compound  space group  system  theory  distance of the Sb vacancy's deepest level from a band edge, by HSE06 [eV]  defect's donor level by HSE06, below the conduction-band bottom [eV]
KBa4Sb3O  I4/mcm  Sb vacancy (VSb)  the study of a defect in HSE06 (with r2SCAN+rVV10's lattice and size correction)  0.40  0.40